First-principles data

a free-standing (101) film of 6 cation layers cut from rutile (P42/mnm) TiO2, 2×1 cell, with 1 × (O replaced by 2 F) on each face per 50 Å² cell by PBEsol on r²SCAN+rVV10 geometries (remark: not checked against measurements; these methods wrongly put other TiO2 phases below rutile) → energy relative to the bulk rutile (P42/mnm) phase and free HF and H2O at 0 K 134.4 meV per cation